hybrid DFT (HSE06) gives La on Al's site next to Y on Al's site in α-Al2O3 in R-3c (charge -1, spin 1/2, about C1 symmetry, nucleus: Al with 6 O at 1.80 to 1.99 Å, 4.72 Å from the atom with the most spin) (remark: the isotropic part lacks core polarization) a principal ²⁷Al hyperfine coupling of smallest magnitude of 48.8 MHz, a ²⁷Al principal hyperfine constant A$_{ii}$ (middle in magnitude) of 48.9 MHz and an aluminum-27 A-tensor principal value with the largest magnitude of 53.5 MHz.